Within GFN1-xTB (tight binding), Ge5Si (P3m1, #156) (+1.6% uniaxial strain along [0001], other dimensions held) is found to have a theoretical E_g of 0.1 eV.